[a collision-limit estimate on CCSD(T)//PBE0-D3(BJ)] gas-phase reaction MoI2 → MoI + I (remark: not checked against measurements): log10 of an upper bound on the high-pressure rate constant in s⁻¹ at 200 °C = -12.1, log10 of an upper bound on the high-pressure rate constant in s⁻¹ at 300 °C = -7.3, log10 of an upper bound on the high-pressure rate constant in s⁻¹ at 400 °C = -4.0
[RPBE] Fe (iron) in Im3̄m, under [100] uniaxial tensile stress (remark: not checked against measurements; functionals differ widely for this metal): engineering strain corresponding to the ideal tensile strength = 17.5 %
[scalar-relativistic ωB97M-V] pair of neutral Te and Pb atoms in vacuum, lowest-lying state found, central collision (b = 0), energy in the centre-of-mass frame (remark: not checked against measurements): turning-point distance for a collision energy of 300 eV = 1.049 Å, turning-point distance for a collision energy of 1000 eV = 0.786 Å, turning-point distance for a collision energy of 3000 eV = 0.576 Å
[transition-state theory on ωB97M-V//r²SCAN+rVV10 with a CCSD(T) cluster correction] α-cristobalite SiO₂(101) with 4.9 F atoms per nm², ligand transfer F* + BBr3 → Br* + BFBr2, which hands Br to a top Si atom (originally bonded to 3 O and 1 F), surface unit cell of 1.63 nm² (remark: r2SCAN+rVV10 missed its lab check on barriers): lg(r/s⁻¹) per free surface site at 150 °C, starting from the gas at a pressure of 1 Torr = -14.7, lg(r/s⁻¹) per free surface site at 250 °C, starting from the gas at a pressure of 1 Torr = -11.8, lg(r/s⁻¹) per free surface site at 350 °C, starting from the gas at a pressure of 1 Torr = -9.8, common logarithm of the elementary-step rate constant in s⁻¹ at 150 °C, referenced to the adsorbed state = -7.0, common logarithm of the elementary-step rate constant in s⁻¹ at 250 °C, referenced to the adsorbed state = -3.4, common logarithm of the elementary-step rate constant in s⁻¹ at 350 °C, referenced to the adsorbed state = -1.0
[rev-vdW-DF2] an antiparallel bilayer of MoSi2N4 in AbBcBbA BaAcAaB stacking, sites lettered from the bottom, anions in capitals (remark: not checked against measurements; sensitive to the choice of valence shells): vertical separation between the closest atomic planes of neighboring layers = 2.895 Å
[binary-encounter-Bethe (BEB) theory on Hartree-Fock orbitals with an ωB97M-V threshold] gaseous SeO(OH), name: hydroxooxoselenium (remark: not checked against measurements): electron-impact ionisation rate coefficient for Maxwellian electrons at kT = 2 eV = 1.3e-16 m³/s, electron-impact ionisation rate coefficient for Maxwellian electrons at kT = 3 eV = 1e-15 m³/s, electron-impact ionisation rate coefficient for Maxwellian electrons at kT = 5 eV = 6.8e-15 m³/s, electron-impact ionisation rate coefficient for Maxwellian electrons at kT = 10 eV = 3.8e-14 m³/s
[HSE06 (partly with r²SCAN force constants) + T-matrix and Boltzmann transport] cubic diamond (carbon), point defect Mnᵢ, charge state +1, free-carrier scattering neglected, defect concentration 1 × 10²⁰ cm⁻³ (remark: the same calculation in r2SCAN missed its lab check on dopants that give free carriers; from a small supercell, whose images affect the defect strongly): lattice thermal conductivity at 300 K with a boundary scattering length of 20 nm = 54.6 W m⁻¹ K⁻¹, lattice thermal conductivity at 300 K with a boundary scattering length of 100 nm = 117 W m⁻¹ K⁻¹, lattice thermal conductivity at 300 K with a boundary scattering length of 1000 nm = 173 W m⁻¹ K⁻¹
[HSE06 ΔSCF on r²SCAN+rVV10 geometries] AlN(10-10), with one NH2 on each top Al and one H on each top N, N atom (in CH5AlN; bonded to 2 H and Al; accepting 2 H bonds from N, donating an H bond to N) of the adsorbed product of the step N-AlMe2* + NH3 → N-AlMe(NH2)* + CH4 (earlier: AlMe3 monomer binds at N-H and loses Me as CH4), coverage 1.08 per nm² (remark: its lab check passed, but had no case like this; the product may have lower forms): BE(N 1s) relative to E_vac of the surface prior to adsorption (single-line experimental calibration) = 401.72 eV, nitrogen 1s core-electron binding energy shift (ΔCEBE) from the same level in the substrate = 0.78 eV